Calculated properties

DFT (PBEsol) run on Sn₂GaInSr₂Ba (Imm2) finished: atomic volume = 33 Å³ per atom
rev-vdW-DF2 run on WRuO4 (Cmmm), (100) surface, 13.5 Å film finished: electronic DOS in a window of about ±0.2 eV centered on the Fermi energy = 0.604 states/eV per atom
r2SCAN meta-GGA run on HfAsP (P4/nmm) finished: cell length a = 3.620 angstrom, lattice constant c = 7.989 angstrom, crystal density = 9.023 g/cm³, mean nearest-neighbour distance = 2.682 angstrom, shortest nearest-neighbor distance = 2.560 angstrom
SevenNet-l3i5 (machine-learned potential) run on Sn₂Si₃C₂Ge₃ (I4̄m2), In replacing Si (In_{Si}) (next to 4 C), on 1 of 15 sublattice sites finished: substitution energy = -0.1 eV
SevenNet-l3i5 (machine-learned potential) run on Ga₄ZnMgO₈ (C2/m), Cd replacing Ga (Cd_{Ga}) (4-fold site), on 1 of 8 sublattice sites finished: substitution energy = 3.6 eV
v2-sregTM run on PbFe₃Ge₂ (P6/mmm) finished: electronic DOS in a window of about ±0.4 eV centered on the Fermi energy = 0.808 states/eV per atom, electron spin polarization in an energy window around E_F = -25.21 %, largest local magnetic moment (spin contribution) = 1.820 Bohr magnetons
r2SCAN+D3(BJ) run on In2Sb2SeTe5 (Cm), neutral In interstitial, 30-atom cell, from the pure elements finished: E_f = 0.6 eV
PET-OMat-S (machine-learned potential) run on In₆Mg₆Sr (C2/m), neutral In interstitial (Inᵢ), 26-atom cell, chemical potentials of the pure elements finished: E_f = 0.9 eV
optB88-vdW run on HfP2S6 (Fdd2), Si substituting for P, 1 in 8 finished: calculated largest eigenvalue gap in the neighborhood of the Fermi level = 2.268 eV, calculated occupied-unoccupied gap = 0.000 eV
DFT-LDA run on Ni₈Co₄Fe(110) (C2/m), t_film = 9.5 Å finished: net magnetization = 1.1 μB per atom
LDA+U run on UCaLiF₈ (I4̄) finished: largest local magnetic moment (spin contribution) = 1.031 Bohr magnetons
DD-RSH-CAM run on H2HgNBr (Pmma) finished: calculated VBM–CBM gap = 4.2 eV
r2SCAN meta-GGA run on LaIrGa3 (I4mm), (100) surface, 6.4 Å film finished: mean nearest-neighbour distance = 2.624 angstrom, vertical distance between the film's topmost and bottommost nuclei = 4.677 angstrom, shortest nearest-neighbor distance = 2.450 angstrom
DFT (PBEsol) run on InNa₅O₄(010) (Pmmn), t_film = 3.8 Å finished: electron affinity (EA) = 2.6 eV
r2SCANh run on layered perovskite strontium orthotitanate, Ru replacing Ti (Ru_{Ti}), on 1 of 5 sublattice sites finished: calculated occupied-unoccupied gap = 1.556 eV, total spin moment per cell = 2 Bohr magnetons, largest local magnetic moment (spin contribution) = 1.486 Bohr magnetons
HSE06 hybrid DFT run on ZnPd₄Y₂Si₃ (P4̄m2), neutral Y interstitial (Yᵢ), 30-atom cell, chemical potentials of the pure elements (remark: doubtful: it includes the strain energy of another functional's geometry) finished: E_f = 2.9 eV
MACE-MPA-0 (machine-learned potential) run on AlPd₂ (Pnma), Fe replacing Pd (Fe_{Pd}) (site 2 of 2), on 1 of 16 sublattice sites finished: substitution energy = 1.6 eV
BEEF-vdW run on In₂Al₄PSb₅ (Aem2) (remark: doubtful: it includes the strain energy of another functional's geometry) finished: ΔH_mix relative to In₆PSb₅ (Pmm2) and Al₆PSb₅ (Pmm2) = 6.231 meV atom⁻¹
DFT-LDA run on tetragonal dichromium boride, F replacing B (F_{B}), on 1 of 8 sublattice sites (remark: doubtful: it includes the strain energy of another functional's geometry) finished: substitution energy = 3.2 eV
GFN1-xTB (tight binding) run on Ga₄In₄N₇As (Pm) finished: Hill-averaged shear modulus G_H = 28.17 GPa, VRH Young's modulus = 75.70 GPa, Poisson's ratio (Voigt–Reuss–Hill average) = 0.344, Vickers hardness H_V from an empirical formula = 4.253 GPa
DFT (PBEsol) run on In₂Ir₃V(101) (P4/mmm), t_film = 5.6 Å finished: specific surface energy = 2.0 J m⁻²
r2SCAN meta-GGA run on Rb2LiVF6 (Fm-3m) finished: electron spin polarization in an energy window around E_F = 100 %, largest local magnetic moment (spin contribution) = 1.881 Bohr magnetons
r2SCAN meta-GGA run on AuPdCa₂(010) (P2₁/m), t_film = 4.5 Å (remark: doubtful) finished: electronic DOS in a window of about ±0.2 eV centered on the Fermi energy = 0.534 states/eV per atom
optB86b-vdW run on Hf10VSnSb4 (C2), Zr substituting for Hf (6-fold site), 1 in 20 finished: electronic DOS in a window of about ±0.4 eV centered on the Fermi energy = 0.821 states/eV per atom